Computed values

r2SCAN+rVV10 gives a top Hf atom (originally bonded to 4 O and 3 Cl) carrying 4 SCH3 (the surface has 4 Cl fewer) on chlorinated monoclinic HfO2(-111), with 9.2 Cl per nm² (1.31 nm² cell) (remark: includes the strain of a crowded layer) a Bader charge of the Hf atom of 2.38 e, a sum of the Bader charges of the ligands of -2.16 e, a distance the Hf atom is displaced outwards of 1.89 Å, a shortest bond distance from the Hf atom to the surface of 2.03 Å and a residual coordination number of the Hf atom to the surface of 1.